DFT results

interstitial O near the interface of SiO2 on the polar faces of 4H-SiC (model 3), 1.0 Å into the amorphous SiO2 from interface 1, the Si face, (0001), of 4H-SiC against SiO2, bonded to 2 Si at charge 0, bonded to 2 Si at charge -2; HISS (remark: one site in one model; its rebonding leaves an atom further out short of a bond; the defect moves or rebonds away from this site; the same calculation in HSE06 missed its lab check); effective correlation energy U (charge -1) -1.05 eV
C on Hf's site near the interface of monoclinic HfO2(001) on amorphous SiO2, depth 0.4 Å into m-HfO2 measured from interface 2, 7 O neighbours; TASK (remark: one site in one model; includes a wider rearrangement of the stack; the same calculation in HSE06 missed its lab check); effective correlation energy U (charge 0) 4.83 eV
indium on the arsenic site near the HfO2/indium-terminated InAs(001) interface, site 8.2 Å inside InAs from interface 1, where the upper (001) face of InAs, terminated by cations, meets HfO2, with 4 In nearest neighbours; HSE06 (remark: one site in one model; includes a wider rearrangement of the stack; not converged with the cell's size; its depth differs with its charge; this method missed its lab check); effective correlation energy U (charge +3) -0.27 eV